HSE06 on r2SCAN geometries gives a Ga atom (neighbours O at 1.80, 1.84, 1.85 and 1.88 Å; nearest metal Ga at 3.09 Å; 4.49 Å from the defect) at an O vacancy holding one H (charge 0; as H on metal; the missing O was bonded to 3 Ga; nearest metals Ga at 1.7 Å, Ga at 1.9 Å, Ga at 2.1 Å, Ga at 3.4 Å and Ga at 3.5 Å) in amorphous Ga-Zn oxide (Ga:Zn = 5:1) (remark: a learned potential made the glass; it may ionize in a larger cell; this form is never the stable one in HSE06) an atomic s spin population ρ_s in the PAW sphere of 0.010 electrons, a p-electron spin moment of the atom within its PAW sphere of 0.007 electrons and a d spin density integrated over the atom's PAW sphere of 0.001 electrons.
r2SCAN-D4/SMD//B3LYP-D4 gives the aqueous oxidation of the Si-Si bond of SiH(GeH3)(SiH3)-SiH3 (a cluster model of SiGe) by HO2⁻ (3 further explicit waters, etchant at 1 mol/L, multistep oxidation) (remark: this method missed its lab check) an activation free energy at 25 °C (largest rise from the reactants or any earlier minimum) of 34.7 kJ/mol and a decadic logarithm of the Eyring–Polanyi rate per bond in s⁻¹ at 25 °C with etchant at 1 mol dm⁻³ of 6.7.
scalar-relativistic r2SCAN predicts that an isolated neutral Mg–Xe atom pair (lowest state found, V(r)/(Z_1Z_2e²/4πε_0r)) (remark: not checked against measurements) has a screening function χ at an internuclear separation of 1.8 Å of 0.00184, a screening function χ at an internuclear separation of 2 Å of 0.00113, a screening function χ at an internuclear separation of 2.2 Å of 0.000708, a screening function χ at an internuclear separation of 2.4 Å of 0.000458, a screening function χ at an internuclear separation of 2.6 Å of 0.000304 and a screening function χ at an internuclear separation of 2.8 Å of 0.000205.
ωB97M-V//r2SCAN+rVV10 predicts that the reaction O-H* + SiMe3(OMe) → O-SiMe3* + MeOH (SiMe3(OMe) = methoxytrimethylsilane) on OH-terminated amorphous Al2O3 (7.2 OH nm⁻²) (surface cell area 1.11 nm²) (remark: r2SCAN+rVV10 missed its lab check on barriers; crowded by its periodic images; one patch of a glass that a learned potential made; the slab has a lower form) has an E_a from the adsorbed state of 1.37 eV and an energy of the transition state with respect to the separated reactants of 0.09 eV.
optB88-vdW//rev-vdW-DF2 gives the reaction MoCl5* → MoCl4* + Cl* on Si-terminated tetragonal MoSi2(112) (remark: the same calculation in rev-vdW-DF2 missed its lab check) an activation energy (E_a) relative to the adsorbed reactant state of 0.01 eV and a transition-state level on the energy profile, with the gas-phase reactant as zero of -3.44 eV.
DFT-r2SCAN gives an O atom (bonded to 2 In, 1 Ga and 1 Zn; 2.95 Å from the defect) at an O vacancy holding one H (charge +1; as H on metal; the missing O was bonded to 2 In, 1 Ga and 1 Zn; nearest metals In at 2.1 Å, Zn at 2.2 Å, Ga at 2.2 Å, In at 2.8 Å and Ga at 3.3 Å) in melt-quenched amorphous InGaZnO4 (quench rate 3 K/ps) (remark: such values missed their lab check; a learned potential made the glass; includes a lasting rearrangement of the glass) a C_Q (e²qQ/h) of ¹⁷O of 3.42 MHz and an asymmetry parameter η of the electric field gradient tensor of 0.80.
PBEsol ΔSCF on r2SCAN+rVV10 geometries gives a surface Ti atom (bonded to 8 Si, and to O of the adsorbate; level with the adsorbate-free surface's top heavy atom; one of 2 alike) beside intact adsorbed CF3COOH on pristine C54 TiSi2(001) (surface coverage 0.64 nm⁻²) (remark: its lab check passed, but had no case like this; the thin slab distorts; the surface is metastable, as it has a lower form) a Ti 2p3/2 binding energy shift relative to the substrate peak of 0.53 eV.
rev-vdW-DF2 gives H2O adsorbed on the Rh(211) surface (remark: this method missed its lab check) an E_ads (negative if bound) of -0.65 eV.
r2SCAN+rVV10//rev-vdW-DF2 gives the reaction N(CH3)2* → CH3NCH2* + H* on Mo(110) (remark: not checked against measurements) an energy of reaction with all species adsorbed separately of -0.91 eV.
ωB97M-V//ωB97X-D3(BJ) gives the gas-phase silylation AlCl3 + SiH4 → Al(SiH3)Cl2 + HCl (remark: not checked against measurements) a heat of reaction ΔH at 298 K of 144.8 kJ/mol, a ΔG of reaction at 100 °C and 1 bar of 134.9 kJ/mol, a ΔG of reaction at 200 °C and 1 bar of 132.5 kJ/mol, a ΔG of reaction at 300 °C and 1 bar of 130.1 kJ/mol and a ΔG of reaction at 400 °C and 1 bar of 127.6 kJ/mol.
DFT-r2SCAN predicts that S substituting for Si at the (112)[1-10] symmetric tilt grain boundary in C11b WSi2 (one solute atom per 0.82 nm²) (remark: not checked against measurements) has a change in ideal work of separation per segregant atom, Rice-Wang thermodynamic model, segregant at its most favourable site on either fracture surface (negative if embrittling) of -0.91 eV, a change in work of separation per unit area (solute at its most stable site on either fracture surface) of -0.18 J/m^2 and a surface binding energy of the solute with respect to a substitutional site in bulk WSi2, most stable site on either fracture surface, negative for binding of -3.11 eV.
DFT-r2SCAN gives the 12 O atoms (those within 4 Å of the defect) at interstitial H (charge -1; as H on metal; nearest metals In at 2.0 Å, Ga at 2.1 Å, In at 2.2 Å, Ga at 2.6 Å and Ga at 3.0 Å) in amorphous In-Ga-Zn oxide (In:Ga:Zn = 2:2:1) (remark: not checked against measurements; a learned potential made the glass; usually not the lowest form at this charge; without the cell's charged background, about 0.2 eV higher per unit of positive charge) a mean initial-state chemical shift in O 1s binding energy with respect to the same sites in the defect-free host of -0.17 eV.
ωB97M(2) with measured sublimation enthalpies and rev-vdW-DF2's formation energy of the solid gives the reaction 3 Al(CH3CH(CH2)CH3)3(g) + Cu(P(CH3)3)(acac)(g) → CuAl2(s) + Al(CH3CH(CH2)CH3)2(acac)(g) + 7 CH3C(CH2)CH3(g) + P(CH3)3(g) + 7/2 H2(g) (acac: acetylacetonate) (remark: the same calculation in ωB97M-V missed its lab check) a reaction enthalpy at 298 K of 2.26 eV.
DD-PBE0 on HSE06 geometries gives a vacancy on the O sublattice in beta-gallium sesquioxide (charge state +1, total spin 1/2, O site with CN = 3 (avg. O–Ga 1.91 Å), point group ≈ Cs) (remark: this charge is never the stable one) a total spin population on the Ga atoms of 0.64 electrons and a total spin population on the O atoms of 0.36 electrons.
r2SCAN + transition-state theory predicts that vacant O site in amorphous In2O3 (N = 180 atoms, sample 3) (remark: a learned potential made the glass; not checked against measurements) has a log10 of the defect diffusion coefficient in cm²/s for charge state +2 at 100 °C of -17.5, a log10 of the defect diffusion coefficient in cm²/s for charge state +2 at 200 °C of -14.1, a log10 of the defect diffusion coefficient in cm²/s for charge state +2 at 300 °C of -12.0 and a log10 of the defect diffusion coefficient in cm²/s for charge state +2 at 400 °C of -10.5.
r2SCAN+rVV10 predicts that zb-AlN:Cr with Cr on 4.17% of cation sites (stress-free, Al46Cr2N48 SQS supercell, one configuration) (remark: not checked against measurements) has an energy referenced to the wurtzite polymorph of 49.2 meV per formula unit.